V_O near the a-HfO<sub>2</sub>/a-InGaZn<sub>4</sub>O<sub>7</sub> interface, d<sub>int</sub> = 1.0 Å (in a-HfO<sub>2</sub>, from interface #1); HISS (remark: one site in one model; a metastable level in HSE06; the same calculation in HSE06 missed its lab check); transition level above valence band of amorphous InGaZn4O7 (+1/0): 3.25 eV
V_O near the a-Al<sub>2</sub>O<sub>3</sub>/a-InGaZn<sub>4</sub>O<sub>7</sub> interface, distance to interface 2 = 2.1 Å, in a-Al<sub>2</sub>O<sub>3</sub>, Al coordination number 3; HISS (remark: one site in one model; one charge is only metastable; a nearby site is lower; a lower state of another sort isn't counted; not converged with the cell's size; a lower structure may be missing; the same calculation in HSE06 missed its lab check); transition level above valence band of amorphous InGaZn4O7 (+2/+1): 4.06 eV; transition level above valence band of amorphous InGaZn4O7 (+2/0): 3.43 eV